Q: What does DD-PBE0 on HSE06 geometries give for W on the Ga site (W_{Ga}) in beta-gallium oxide (charge +1, spin 1, on the Ga site with 6 O at a mean 2.00 Å, about C1 symmetry, nucleus: Ga with 6 O at 1.91 to 2.13 Å, 3.13 Å from the atom with the most spin) (remark: the isotropic part lacks core polarization)?
A: The isotropic hyperfine parameter a(⁶⁹Ga) is 95.8 MHz and the ⁶⁹Ga anisotropic hyperfine parameter b (A∥ = a + 2b) is 1.49 MHz.

Q: What does DD-r2SCAN give for vanadium (V, which isn't a vacancy) on Y's site in cubic Y2O3 [Ia-3] (in its lowest form at each charge) (remark: not checked against measurements)?
A: The defect relaxation volume for q = 0 is -12.3 Å³.

Q: What does r2SCAN + T-matrix and Boltzmann transport give for a Fe interstitial defect (Fe_{i}) in diamond (carbon) (+2 charge state, 1 × 10²⁰ defects per cm³, at 300 K within the relaxation time approximation, excluding scattering by free carriers) (remark: this method missed its lab check on dopants that give free carriers)?
A: The vibrational frequency below which modes carry 50% of the phonon heat flux is 3.6 THz and the phonon mean free path at 50% cumulative thermal conductivity is 1100 nm.

Q: What does ωB97M-V/SMD//B3LYP-D4 give for aqueous F⁻-assisted H2O2 oxidation of the Si-Si bond of Si(SiH3)2F-SiH3, a cluster model for silicon (3 extra waters included explicitly, relative to the preassociated etchant at 1 M, multistep oxidation path) (remark: this method missed its lab check)?
A: The ΔE‡_elec(gas) contribution to ΔG‡ (25 °C) is 21.8 kJ mol⁻¹, the solvation contribution to the Gibbs free energy of activation (implicit solvent, 25 °C) is 38.1 kJ mol⁻¹, the zero-point energy contribution to the Gibbs free energy of activation at 25 °C is -12.5 kJ mol⁻¹, the ΔH_therm contribution to ΔG‡(25 °C) is -2.4 kJ mol⁻¹ and the −TΔS‡ at 25 °C is 5.2 kJ mol⁻¹.

Task: estimate the r2SCAN+rVV10 result for the reaction OH* + HCOOH → O2CH* + H2O (surface group's replacement) on OH-terminated amorphous InGaZnO4 (6.9 OH nm⁻²) (1.16 nm² supercell) (remark: not checked against measurements; one patch of a glass that a learned potential made).
Answer: energy of the separated products relative to the separated reactants -0.52 eV, reaction energy from isolated reactants to adsorbed products (before desorption) -1.34 eV and energy change on desorption of the product molecule (adsorbed → gas) 0.82 eV

Task: estimate the binary-encounter-Bethe (BEB) theory on G0W0 levels//ωB97X-D3(BJ) result for gaseous SnCl2(OH) (name: dichloro(hydroxo)tin) (remark: not checked against measurements).
Answer: electron-impact TICS at 10 eV 0.0231 Å², electron-impact TICS at 12 eV 0.201 Å², electron-impact TICS at 15 eV 1.85 Å², electron-impact TICS at 20 eV 4.85 Å², electron-impact TICS at 30 eV 8.81 Å² and electron-impact TICS at 50 eV 11.9 Å²

Q: What does r2SCAN+rVV10 give for the band of the rock of NH2 bonded to Si (mixed with the motion of the slab's own bonds; 7 modes per cell) at the reacting site before the step N-H* + HfCl4 → N-HfCl3* + HCl on α-cristobalite SiO2(101) surface with 4.9 NH2/nm² (cell area 1.6 nm²) (remark: such values missed their lab check in r2SCAN+rVV10; one of several forms of this termination)?
A: The lowest harmonic frequency in the band is 913 cm-1 and the ν̃_harm of the band's highest-wavenumber component is 923 cm-1.

Q: What does ωB97M-V//r2SCAN+rVV10 give for HBr adsorbed on a fluorinated α-Al2O3(1-102) surface bearing 8.2 terminal F/nm² and 8.2 bridging F/nm² (intact molecule, surface coverage 0.82 nm^-2) (remark: not checked against measurements; the surface is metastable, as it has a lower form)?
A: The adsorption energy, negative when adsorption is favourable is -0.24 eV.

Q: What does RPBE//r2SCAN+rVV10 give for the ligand transfer F* + SiH4 → H* + SiH3F, which hands H to a top Hf atom (originally bonded to 5 F and 3 O) on fluorinated monoclinic HfO2(-111), with 18.3 F per nm² (1.31 nm² cell) (remark: not checked against measurements; the product has a lower form; the starting site has a lower form; the surface is metastable, as it has a lower form)?
A: The net reaction energy including product desorption, relative to the separated reactants is 1.01 eV and the energy of the desorbed gaseous product relative to its adsorbed state is -0.41 eV.

Q: What does HISS give for the Cu-vacancy pair (Cu_{Zn}–V_{Zn}) in wurtzite zinc oxide (net spin moment: 3 μB for charge 0, 2 μB for charge -1) (remark: such values missed their lab check)?
A: The photoluminescence linewidth at 0 K for recombination of a conduction-band electron with the defect in charge state 0 is 0.48 eV.

Q: What does r2SCAN+rVV10 give for Al+P co-substituted HfO2 with the tetragonal P42/nmc structure (cation-site fractions: 9.38% Al, 9.38% P) (σ = 0, single SQS configuration, Hf26Al3P3O64) (remark: this method missed its lab check; the tetragonal cell is distorted, and is tetragonal only on average; the cell is held, and may deform if free; linear only in small fields)?
A: The tr(ε^S)/3 (static, relative) is 30.6, the lowest eigenvalue of the clamped static dielectric tensor is 22.2, the second-largest principal static permittivity at constant strain is 24.5 and the largest principal static εr at constant strain is 45.0.

Q: What does r2SCAN give for an In atom (bonded to 6 O; 3.23 Å from the defect) at interstitial H (charge -1; as a hydroxyl; nearest metals Ga at 2.6 Å, In at 2.7 Å, In at 2.7 Å, In at 2.8 Å and Ga at 3.0 Å) in indium gallium oxide (amorphous, 2 In per 1 Ga) (remark: such values missed their lab check, which had only other elements; a learned potential made the glass; it may ionize in a larger cell; metals trap two of the electrons, and in HSE06 such forms are almost never as stable as charge +1)?
A: The indium-115 quadrupolar coupling C_Q is 199 MHz and the EFG asymmetry parameter η is 0.70.

Q: What does r2SCAN+rVV10 with HSE06 band edges give for a Ni interstitial defect (Ni_{i}) in rhombohedral bismuth selenide [R-3m] (growth conditions chosen to minimise the dopant's formation energy, Ni chemical potential -0.07 eV referenced to the element) (remark: a lower state may be missing; not checked against measurements)?
A: The formation energy at the VBM for charge state +2 is -0.28 eV, the formation energy at the VBM for charge state +1 is 0.30 eV, the formation energy at the VBM for charge state 0 is 0.98 eV and the formation energy ΔEf with the Fermi level at the center of the bandgap is 0.53 eV.

Task: estimate the r2SCAN on HSE06 geometries result for Tc on the Ti site (Tc_{Ti}) in rutile titanium dioxide (charge -1, spin 1, about D2h symmetry, nucleus: Tc with 6 O at 2.00 to 2.05 Å, part of the defect and with the most spin) (remark: transition-metal guests' couplings missed their lab check; the orbital term is left out, and may be large).
Answer: isotropic ⁹⁹Tc hyperfine coupling a -383 MHz and ⁹⁹Tc dipolar hyperfine constant b (A∥ = a + 2b) 47.5 MHz

Task: estimate the RPBE on rescaled r2SCAN geometries result for a freestanding 1.12-nm-thick (101)-oriented thin film of CuAl2 (copper dialuminide) [I4/mcm] (18 atomic planes, both sides ending in Al 0.34 Å above the adjacent Cu plane as cut, ordered N overlayer adsorbed on the upper side at 4.3 atoms nm⁻², current in the [1-1-1] direction at 300 K) (remark: not checked against measurements; partly reconstructed from the ideal cut; for the clean film: partly reconstructed from the ideal cut).
Answer: fraction of the adsorbate-free film's ballistic conductance along the same lattice direction 0.805

Q: What does HSE06 give for the Ga-Li pair (Ga_{As}–Li_{i}) in zinc-blende gallium arsenide (energetically preferred configuration in each charge state) (remark: the spin is unsure)?
A: The relaxation volume (charge state +1, electron reservoir at the VBM) is 16.2 Å³, the ΔV_rel (q = +1, EF = EC) is 34.9 Å³, the lowest (most negative or least positive) strain derivative of the formation energy among defect orientations, (001) biaxial tension, charge state +1, Fermi level at the valence band maximum is -101 meV/%, the max. slope of formation energy vs. (001) biaxial tensile strain across orientational variants of the defect, q = +1, EF = VBM is -75 meV/%, the lowest slope of formation energy vs. tensile strain among defect orientations, uniaxial stress along [110], charge +1, Fermi level at the valence band maximum is -70 meV/% and the max ∂E_form/∂ε for [110] uniaxial stress, tension positive, maximum taken over orientations, charge state q = +1, εF = VBM is -3 meV/%.

Task: estimate the r2SCAN+rVV10//rev-vdW-DF2 result for *HCOOH → *COOH + *H on Mo(321) predosed with iodine to 5.4 atoms nm⁻² (surface cell area 1.11 nm²) (remark: not checked against measurements; the layer rearranges into a higher form than its reference, and a lower one may exist).
Answer: ΔrE for separately adsorbed species -0.62 eV

Task: estimate the LAK on r2SCAN geometries result for Cl-substituted rutile GeO2 (P42/mnm) ([Cl] = 1.5×10²¹ cm⁻³, 2.08% of O sites) (without spin-orbit coupling, periodic arrangement of neutral dopant atoms, undoped bulk r2SCAN cell dimensions) (remark: the same calculation in HSE06 missed its lab check).
Answer: calculated energy gap change due to doping, between the band edges of host character -0.003 eV

Task: estimate the transition-state theory on r2SCAN+rVV10 result for the etch step (*N)(*O)2Si(OH) + H2O(g) + H2O(g) → (*O)2Si(OH)2 + *NH + H2O(g) (H2O breaking the Si-N back bond, with a second H2O as the proton's relay) on amorphous Si2N2O with 1.7 NH2, 3.4 OH and 3.4 NH per nm² (at the Si that starts bonded to O at 1.62, O at 1.63, O at 1.63 and N at 1.71 Å, whose 1.71 Å bond breaks, 1.18 nm² cell) (remark: this method missed its lab check on barriers; a higher saddle may lie on the way; a lower path may exist; its edge-sharing tetrahedra may be unusually reactive; one patch of a glass that a learned potential made; one site of one small amorphous model; the surface is metastable, as it has a lower form).
Answer: log base 10 of the per-second reaction rate constant of the adsorbed species at 25 °C -18.7, log base 10 of the per-second reaction rate constant of the adsorbed species at 250 °C -5.9 and log base 10 of the per-second reaction rate constant of the adsorbed species at 600 °C 0.8

Q: What does PBEsol give for GaN [F-43m] (in tension along [111], other stresses relaxed)?
A: The tensile stress (true) at 13.8% extension is 33.6 GPa, the tensile stress (true) at 15% extension is 33.5 GPa, the tensile stress (true) at 15.6% extension is 32.5 GPa, the tensile stress (true) at 16.2% extension is 31.6 GPa and the tensile stress (true) at 17.5% extension is 28.4 GPa.

Task: estimate the PBEsol result for In-doped Σ3 (112)[1-10] symmetric tilt grain boundary of fcc Rh (A = 0.71 nm² per solute) (remark: only its sign in r2SCAN was checked against measurements).
Answer: Δ(2γ_int) per solute atom in the Rice-Wang model, solute in the as-cleaved position (negative = embrittling) -0.55 eV

Task: estimate the PBEsol result for the band of the skeletal bend at C bonded to three Ir and O (mixed with the antisymmetric Ir-C stretch of C bonded to three Ir and O; skeletal bend at Ir bonded to C and 9 Ir; one mode per cell) at the reacting site after the step CoCp(CO)2 → Co(C5H5)(CO)* + CO* on Ir(111) (clean) (cell area 1.0 nm²) (remark: not checked against measurements; the product may have lower forms).
Answer: per-cell infrared absorption intensity for light polarized normal to the surface 0.1 km/mol

Q: What does r2SCAN give for an O atom (bonded to 2 Ga and 1 Zn; 3.79 Å from the defect) at interstitial H (charge -1; as a hydroxyl; nearest metals Zn at 2.3 Å, Zn at 2.4 Å, Zn at 2.4 Å, Zn at 2.7 Å and Ga at 2.9 Å) in gallium zinc oxide (amorphous, 1 Ga per 2 Zn) (remark: not checked against measurements; a learned potential made the glass; it may ionize in a larger cell; metals trap two of the electrons, and in HSE06 such forms are almost never as stable as charge +1; includes a lasting rearrangement of the glass; without the cell's charged background, about 0.2 eV higher per unit of positive charge; with the core hole its sign may differ)?
A: The O 1s binding energy shift in the initial-state approximation, relative to the O mean in the pristine film is 0.09 eV and the initial-state chemical shift of the O 1s XPS binding energy from the same atom's defect-free value is 0.22 eV.

Task: estimate the RPBE//r2SCAN+rVV10 result for the reaction N-H* + Cu(hfac)2 → N-Cu(hfac)* + Hhfac (first ligand exchange) on β-Si3N4(0001) surface with 6.0 NH2/nm² and 6.0 NH/nm² (1.50 nm² surface cell) (remark: r2SCAN+rVV10 missed its lab check on barriers).
Answer: activation energy from the adsorbed state 1.39 eV, saddle-point energy relative to the separated reactants 1.73 eV and Ea,rev (from adsorbed products) 0.49 eV